Simulation summary

Compound	Symmetry	Functional	Remark	Energy of mixing from MgO2 and MgTe2 in the Pa-3 structure [meV/atom]
Mg4Te7O	R3	DFT (r2SCAN)	doubtful: the cell and its end members may not have kept one structure	58.85
Mg4TeO7	R3	rMS-RPBEl	doubtful: the cell and its end members may not have kept one structure	233.9
Mg4Te5O3	R3	DFT (PBEsol)	doubtful: the cell and its end members may not have kept one structure	40.11